Relaxed structures from a DFT study of P on Si's site at the Si core of the Lomer edge dislocation in SiC (F-43m)

They can include metastable forms and reference structures, such as a clean host or a free molecule. Learned potentials proposed many of the starting structures, and made any amorphous part.

The defect in the dipole's cell (C280PSi279, charge +1), relaxed in r2SCAN:
560
Lattice="15.3561 -15.482 -1.5404 15.3562 15.482 1.5401 0 0 12.3218" pbc="T T T"
C 8.187 -4.145 -0.059
Si 15.314 -13.819 0
C 13.917 -12.651 0
C 16.97 -12.725 0
Si 15.749 -9.398 0
Si 18.829 -9.443 0
Si 12.739 -9.321 0.001
Si 9.73 -9.213 0
C 20.432 -8.354 0
C 14.276 -8.265 0
C 17.314 -8.305 0
C 8.187 -8.198 0
C 11.269 -8.208 0.001
Si 6.635 -5.167 -0.01
Si 9.738 -5.166 -0.01
Si 12.741 -5.076 0.001
Si 15.734 -4.989 0
Si 18.821 -4.948 0
Si 21.966 -4.879 0
Si 25.121 -4.879 0
C 5.177 -4.06 0.001
C 11.197 -4.06 0
C 14.162 -3.905 0
C 17.214 -3.859 0
C 20.339 -3.79 0
C 26.749 -3.79 0
C 23.544 -3.693 0
Si 7.04 -1.037 0.018
Si 9.333 -1.036 0.017
Si 4.176 -0.676 0.003
Si 12.199 -0.675 0.003
Si 1.125 -0.582 0.001
Si 15.25 -0.582 0.001
Si 18.355 -0.515 0
Si 28.733 -0.515 0
Si 21.55 -0.365 0
Si 25.537 -0.365 0
C 15.067 -14.904 1.541
Si 14.074 -11.564 1.541
Si 17.124 -11.631 1.54
C 18.762 -10.563 1.54
C 15.665 -10.489 1.54
C 12.676 -10.374 1.541
Si 8.188 -7.187 1.538
Si 11.271 -7.185 1.537
Si 14.289 -7.197 1.54
Si 17.327 -7.193 1.54
Si 20.436 -7.204 1.54
Si 23.544 -7.207 1.54
C 6.65 -6.166 1.533
C 9.725 -6.166 1.532
C 12.776 -6.118 1.54
C 15.787 -6.082 1.54
C 18.867 -6.075 1.54
C 21.988 -6.036 1.54
Si 8.187 -3.166 1.541
Si 5.243 -3.019 1.545
Si 11.131 -3.018 1.544
Si 14.044 -2.821 1.542
Si 17.098 -2.758 1.541
Si 20.257 -2.666 1.54
Si 26.831 -2.666 1.54
Si 23.544 -2.537 1.54
C 6.768 -2.054 1.541
C 9.606 -2.053 1.541
C 3.93 -1.759 1.541
C 12.445 -1.759 1.54
C 15.464 -1.669 1.54
C 18.559 -1.611 1.54
C 28.529 -1.611 1.54
C 21.771 -1.48 1.54
C 25.317 -1.48 1.54
Si 6.24 1.436 1.542
Si 10.135 1.436 1.542
Si 3.048 1.599 1.541
Si 13.327 1.599 1.541
Si 16.417 1.663 1.541
Si 19.438 1.758 1.54
Si 27.649 1.758 1.54
Si 22.255 2.084 1.54
Si 24.833 2.084 1.54
C 8.188 2.406 1.54
C 4.784 2.651 1.538
C 11.591 2.651 1.538
C 14.761 2.757 1.54
C 17.815 2.831 1.54
C 20.701 3.048 1.54
C 26.386 3.048 1.54
C 23.544 3.321 1.54
Si 6.623 5.947 1.54
Si 9.752 5.947 1.54
Si 12.902 6.039 1.54
Si 15.982 6.084 1.54
Si 18.992 6.16 1.541
Si 22.002 6.269 1.541
C 8.188 7.11 1.54
C 11.299 7.128 1.54
C 14.417 7.177 1.54
C 17.455 7.217 1.54
C 20.463 7.274 1.541
Si 18.99 10.406 1.541
Si 12.91 10.534 1.54
Si 15.997 10.492 1.54
C 14.517 11.623 1.54
C 17.569 11.576 1.54
Si 15.313 -13.819 3.081
C 13.916 -12.65 3.081
C 16.969 -12.724 3.081
Si 15.748 -9.397 3.08
Si 18.829 -9.443 3.08
Si 12.736 -9.318 3.079
Si 9.728 -9.209 3.08
C 20.432 -8.354 3.08
C 14.275 -8.264 3.08
C 17.314 -8.305 3.08
C 8.187 -8.192 3.079
C 11.266 -8.202 3.078
Si 6.647 -5.161 3.08
Si 9.728 -5.161 3.08
Si 12.738 -5.073 3.081
Si 15.734 -4.989 3.081
Si 18.822 -4.948 3.08
Si 21.966 -4.879 3.08
Si 25.121 -4.88 3.08
C 8.187 -4.178 3.071
C 5.177 -4.061 3.081
C 11.197 -4.06 3.08
C 14.164 -3.906 3.081
C 17.215 -3.86 3.08
C 20.339 -3.791 3.08
C 26.748 -3.791 3.08
C 23.544 -3.693 3.08
Si 7.037 -1.04 3.085
Si 9.337 -1.04 3.085
Si 4.175 -0.676 3.082
Si 12.2 -0.676 3.082
Si 1.123 -0.582 3.081
Si 15.252 -0.582 3.081
Si 18.356 -0.515 3.081
Si 28.731 -0.515 3.081
Si 21.55 -0.365 3.081
Si 25.537 -0.365 3.081
C 5.9 0.375 3.08
C 10.475 0.375 3.08
C 2.799 0.516 3.081
C 13.575 0.516 3.08
C 16.664 0.578 3.081
C 19.761 0.674 3.081
C 27.327 0.674 3.081
C 22.725 1.068 3.081
C 24.362 1.068 3.081
Si 8.188 3.58 3.081
Si 4.91 3.761 3.08
Si 11.466 3.761 3.08
Si 14.607 3.85 3.08
Si 17.657 3.918 3.081
Si 20.609 4.098 3.081
Si 26.479 4.098 3.081
Si 23.544 4.284 3.081
C 6.597 4.782 3.08
C 9.778 4.782 3.08
C 12.969 4.919 3.08
C 16.067 4.992 3.081
C 19.055 5.108 3.081
C 22.014 5.268 3.081
C 25.073 5.268 3.081
Si 11.296 8.278 3.081
Si 14.405 8.288 3.081
Si 17.442 8.284 3.081
Si 20.46 8.297 3.078
C 9.743 9.446 3.081
C 12.864 9.407 3.08
C 15.944 9.4 3.08
C 18.955 9.364 3.08
Si 14.633 12.724 3.081
Si 17.687 12.66 3.082
C 16.267 13.813 3.081
C 15.067 -14.905 4.621
Si 14.073 -11.562 4.621
Si 17.124 -11.631 4.621
C 18.761 -10.563 4.621
C 15.664 -10.489 4.621
C 12.675 -10.371 4.621
Si 8.188 -7.184 4.621
Si 11.272 -7.186 4.621
Si 14.289 -7.197 4.621
Si 17.327 -7.193 4.621
Si 20.436 -7.204 4.621
Si 23.544 -7.207 4.621
C 6.643 -6.173 4.621
C 9.732 -6.173 4.621
C 12.777 -6.118 4.621
C 15.788 -6.083 4.621
C 18.867 -6.075 4.621
C 21.988 -6.036 4.621
Si 8.187 -3.176 4.62
Si 5.246 -3.018 4.621
Si 11.129 -3.018 4.621
Si 14.044 -2.821 4.621
Si 17.098 -2.758 4.621
Si 20.257 -2.666 4.621
Si 26.831 -2.667 4.621
Si 23.544 -2.537 4.621
C 6.771 -2.054 4.621
C 9.604 -2.054 4.621
C 3.93 -1.759 4.621
C 12.445 -1.759 4.621
C 15.464 -1.67 4.621
C 18.559 -1.611 4.621
C 28.528 -1.611 4.621
C 21.771 -1.48 4.621
C 25.317 -1.48 4.621
Si 6.238 1.438 4.621
Si 10.137 1.438 4.621
Si 3.048 1.599 4.621
Si 13.328 1.599 4.621
Si 16.418 1.663 4.621
Si 19.439 1.758 4.621
Si 27.649 1.759 4.621
Si 22.255 2.084 4.621
Si 24.833 2.084 4.621
C 8.188 2.408 4.621
C 4.782 2.654 4.621
C 11.593 2.653 4.621
C 14.762 2.758 4.621
C 17.815 2.831 4.621
C 20.701 3.048 4.621
C 26.386 3.049 4.621
C 23.544 3.322 4.621
Si 6.623 5.946 4.621
Si 9.752 5.946 4.621
Si 12.902 6.038 4.621
Si 15.983 6.085 4.621
Si 18.995 6.164 4.62
Si 22.003 6.273 4.62
C 8.187 7.11 4.621
C 11.299 7.128 4.621
C 14.417 7.176 4.621
C 17.456 7.218 4.621
C 20.465 7.28 4.619
Si 18.992 10.408 4.622
Si 12.909 10.533 4.621
Si 15.997 10.492 4.621
C 14.516 11.622 4.621
C 17.567 11.575 4.621
Si 15.314 -13.819 6.161
C 13.916 -12.651 6.161
C 16.97 -12.725 6.161
Si 15.748 -9.397 6.161
Si 18.829 -9.443 6.161
Si 12.736 -9.318 6.162
Si 9.728 -9.209 6.161
C 20.432 -8.354 6.161
C 14.275 -8.264 6.161
C 17.314 -8.305 6.161
C 8.187 -8.192 6.162
C 11.266 -8.202 6.163
Si 6.647 -5.161 6.161
Si 9.728 -5.161 6.161
Si 12.739 -5.073 6.16
Si 15.734 -4.989 6.161
Si 18.822 -4.948 6.161
Si 21.966 -4.879 6.161
Si 25.121 -4.88 6.161
C 8.187 -4.179 6.17
C 5.177 -4.06 6.161
C 11.197 -4.06 6.161
C 14.164 -3.906 6.161
C 17.215 -3.86 6.161
C 20.339 -3.791 6.161
C 26.748 -3.791 6.161
C 23.544 -3.693 6.161
Si 7.037 -1.04 6.157
Si 9.337 -1.04 6.157
Si 4.175 -0.676 6.16
Si 12.2 -0.676 6.16
Si 1.123 -0.582 6.161
Si 15.252 -0.582 6.16
Si 18.356 -0.515 6.161
Si 28.731 -0.515 6.161
Si 21.55 -0.365 6.161
Si 25.537 -0.365 6.161
C 5.9 0.375 6.162
C 10.475 0.375 6.162
C 2.799 0.515 6.161
C 13.575 0.516 6.161
C 16.664 0.577 6.161
C 19.761 0.674 6.161
C 27.327 0.674 6.161
C 22.725 1.068 6.161
C 24.362 1.068 6.161
Si 8.188 3.58 6.16
Si 4.909 3.761 6.162
Si 11.466 3.761 6.162
Si 14.608 3.851 6.161
Si 17.659 3.92 6.161
Si 20.61 4.099 6.161
Si 26.478 4.099 6.161
Si 23.544 4.286 6.161
C 6.597 4.782 6.162
C 9.778 4.782 6.161
C 12.97 4.919 6.162
C 16.067 4.993 6.161
C 19.057 5.111 6.161
C 22.014 5.271 6.161
C 25.073 5.271 6.161
Si 11.295 8.278 6.161
Si 14.404 8.288 6.161
Si 17.442 8.285 6.161
Si 20.459 8.296 6.161
C 9.743 9.446 6.161
C 12.864 9.407 6.161
C 15.943 9.399 6.161
C 18.954 9.363 6.161
Si 14.633 12.724 6.161
Si 17.687 12.66 6.161
C 16.267 13.812 6.161
C 15.068 -14.905 7.701
Si 14.074 -11.564 7.701
Si 17.124 -11.631 7.701
C 18.761 -10.562 7.701
C 15.665 -10.489 7.701
C 12.676 -10.374 7.701
Si 8.188 -7.187 7.703
Si 11.271 -7.185 7.705
Si 14.289 -7.197 7.701
Si 17.326 -7.193 7.701
Si 20.436 -7.203 7.701
Si 23.544 -7.207 7.701
C 6.65 -6.165 7.709
C 9.725 -6.166 7.709
C 12.776 -6.118 7.701
C 15.787 -6.082 7.701
C 18.867 -6.075 7.701
C 21.988 -6.036 7.701
Si 8.187 -3.165 7.699
Si 5.243 -3.019 7.697
Si 11.132 -3.018 7.697
Si 14.044 -2.821 7.7
Si 17.098 -2.758 7.701
Si 20.257 -2.666 7.701
Si 26.831 -2.667 7.701
Si 23.544 -2.537 7.701
C 6.769 -2.054 7.701
C 9.606 -2.054 7.701
C 3.93 -1.759 7.701
C 12.445 -1.759 7.701
C 15.464 -1.669 7.701
C 18.559 -1.611 7.701
C 28.529 -1.611 7.701
C 21.771 -1.48 7.701
C 25.317 -1.48 7.701
Si 6.24 1.436 7.7
Si 10.135 1.436 7.7
Si 3.048 1.599 7.701
Si 13.327 1.599 7.701
Si 16.418 1.663 7.701
Si 19.438 1.758 7.701
Si 27.649 1.758 7.701
Si 22.255 2.084 7.701
Si 24.833 2.084 7.701
C 8.188 2.406 7.702
C 4.784 2.651 7.704
C 11.591 2.651 7.703
C 14.761 2.757 7.702
C 17.815 2.831 7.701
C 20.701 3.048 7.701
C 26.386 3.048 7.701
C 23.544 3.321 7.701
Si 6.623 5.947 7.701
Si 9.752 5.947 7.701
Si 12.902 6.039 7.701
Si 15.983 6.085 7.701
Si 18.995 6.164 7.702
Si 22.003 6.273 7.702
C 8.188 7.111 7.701
C 11.299 7.128 7.701
C 14.417 7.177 7.701
C 17.456 7.218 7.701
C 20.465 7.28 7.704
Si 18.992 10.408 7.7
Si 12.909 10.533 7.701
Si 15.997 10.492 7.701
C 14.516 11.622 7.701
C 17.567 11.575 7.701
Si 15.314 -13.819 9.241
C 13.917 -12.651 9.241
C 16.971 -12.725 9.241
Si 15.749 -9.398 9.241
Si 18.829 -9.442 9.241
Si 12.739 -9.321 9.241
Si 9.73 -9.213 9.241
C 20.432 -8.354 9.241
C 14.276 -8.265 9.241
C 17.314 -8.305 9.241
C 8.187 -8.198 9.241
C 11.268 -8.208 9.241
Si 12.741 -5.076 9.241
Si 15.734 -4.989 9.242
Si 18.821 -4.948 9.241
Si 21.966 -4.879 9.241
Si 25.121 -4.879 9.241
C 5.178 -4.06 9.241
C 11.197 -4.06 9.241
C 14.162 -3.905 9.242
C 17.214 -3.859 9.241
C 20.339 -3.79 9.241
C 26.749 -3.791 9.241
C 23.544 -3.693 9.241
Si 7.041 -1.037 9.225
Si 9.333 -1.036 9.224
Si 4.176 -0.676 9.238
Si 12.198 -0.675 9.238
Si 1.125 -0.581 9.241
Si 15.25 -0.581 9.24
Si 18.355 -0.515 9.241
Si 28.732 -0.515 9.241
Si 21.55 -0.365 9.241
Si 25.537 -0.365 9.241
C 5.902 0.369 9.249
C 10.473 0.369 9.249
C 2.801 0.515 9.242
C 13.573 0.515 9.242
C 16.663 0.577 9.241
C 19.76 0.674 9.241
C 27.328 0.674 9.241
C 22.725 1.068 9.241
C 24.362 1.068 9.241
Si 8.188 3.581 9.241
Si 4.909 3.762 9.242
Si 11.466 3.762 9.242
Si 14.607 3.851 9.241
Si 17.657 3.918 9.241
Si 20.609 4.098 9.241
Si 26.479 4.098 9.241
Si 23.544 4.284 9.241
C 6.597 4.782 9.242
C 9.778 4.782 9.242
C 12.97 4.92 9.242
C 16.067 4.993 9.242
C 19.055 5.108 9.241
C 22.014 5.268 9.241
C 25.073 5.268 9.241
Si 11.296 8.279 9.242
Si 14.405 8.289 9.242
Si 17.442 8.284 9.241
Si 20.46 8.297 9.245
C 9.743 9.446 9.242
C 12.864 9.407 9.242
C 15.944 9.4 9.242
C 18.955 9.364 9.242
Si 14.633 12.724 9.241
Si 17.687 12.66 9.24
C 16.267 13.813 9.241
Si 6.636 -5.167 9.252
Si 9.739 -5.167 9.252
C 8.187 -4.145 9.3
C 15.069 -14.905 10.781
Si 14.074 -11.564 10.782
Si 17.124 -11.631 10.782
C 18.762 -10.562 10.781
C 15.665 -10.489 10.782
C 12.677 -10.374 10.782
Si 8.188 -7.195 10.782
Si 11.277 -7.194 10.782
Si 14.29 -7.198 10.782
Si 17.327 -7.193 10.782
Si 20.436 -7.203 10.782
Si 23.544 -7.207 10.782
C 6.642 -6.181 10.782
C 9.733 -6.182 10.782
C 12.777 -6.119 10.782
C 15.787 -6.082 10.782
C 18.867 -6.075 10.782
C 21.988 -6.036 10.782
P 8.187 -3.164 10.782
Si 5.245 -3.033 10.782
Si 11.13 -3.033 10.782
Si 14.037 -2.823 10.782
Si 17.094 -2.759 10.782
Si 20.256 -2.666 10.782
Si 26.832 -2.667 10.782
Si 23.544 -2.537 10.782
C 6.814 -2.092 10.782
C 9.561 -2.092 10.782
C 3.953 -1.756 10.782
C 12.421 -1.756 10.782
C 15.455 -1.668 10.782
C 18.556 -1.611 10.782
C 28.532 -1.611 10.781
C 21.77 -1.48 10.782
C 25.318 -1.48 10.782
Si 6.241 1.44 10.782
Si 10.135 1.44 10.782
Si 3.049 1.599 10.782
Si 13.326 1.599 10.782
Si 16.417 1.663 10.782
Si 19.438 1.758 10.781
Si 27.65 1.758 10.781
Si 22.255 2.083 10.781
Si 24.833 2.084 10.781
C 8.188 2.407 10.782
C 4.784 2.653 10.782
C 11.591 2.653 10.782
C 14.761 2.757 10.782
C 17.815 2.831 10.781
C 20.701 3.048 10.781
C 26.386 3.048 10.781
C 23.544 3.321 10.781
Si 6.623 5.947 10.782
Si 9.752 5.947 10.782
Si 12.902 6.039 10.782
Si 15.982 6.084 10.782
Si 18.993 6.16 10.781
Si 22.001 6.269 10.781
C 8.188 7.111 10.782
C 11.299 7.128 10.782
C 14.417 7.177 10.782
C 17.455 7.217 10.782
C 20.463 7.274 10.781
Si 18.99 10.406 10.781
Si 12.91 10.534 10.782
Si 15.997 10.492 10.782
C 14.518 11.623 10.782
C 17.569 11.576 10.782
C 5.902 0.369 12.315
C 10.474 0.369 12.315
C 2.802 0.515 12.322
C 13.573 0.515 12.321
C 16.663 0.577 12.322
C 19.76 0.674 12.322
C 27.328 0.674 12.322
C 22.725 1.068 12.322
C 24.362 1.068 12.322
Si 8.188 3.581 12.323
Si 4.909 3.762 12.322
Si 11.466 3.762 12.322
Si 14.607 3.851 12.322
Si 17.657 3.918 12.322
Si 20.608 4.097 12.322
Si 26.479 4.097 12.322
Si 23.544 4.284 12.322
C 6.597 4.782 12.322
C 9.778 4.782 12.322
C 12.969 4.92 12.322
C 16.066 4.992 12.322
C 19.055 5.108 12.322
C 22.014 5.267 12.322
C 25.074 5.268 12.322
Si 11.295 8.279 12.322
Si 14.404 8.288 12.322
Si 17.441 8.283 12.322
Si 20.454 8.288 12.322
C 9.743 9.446 12.322
C 12.864 9.407 12.322
C 15.944 9.4 12.322
C 18.954 9.362 12.322
Si 14.637 12.724 12.322
Si 17.695 12.659 12.322
C 16.276 13.814 12.322
